Simulation summary

Pt3TaMg2 in P4/mmm, (101) face, 11.1 Å thick film by DFT (PBEsol) -> surface formation energy 2.05 J m-2
FePt4PdP in P4/mmm, neutral Pt-on-Pd antisite, 28-atom cell, from the pure elements by PET-OMat-S (machine-learned potential) (remark: not the ground state) -> formation enthalpy -0.01 eV
Fe3Co2Pt7Ni2 in P4/mmm by hybrid DFT (HSE06) -> enthalpy of formation -0.46 eV per atom
VTiHf2O8 in Pmmm, neutral antisite vanadium on the Hf sublattice (site 2 of 2), supercell of 36 atoms by DFT (r2SCAN) -> net μ_spin per cell 4 Bohr magnetons, maximum local spin moment 1.003 Bohr magnetons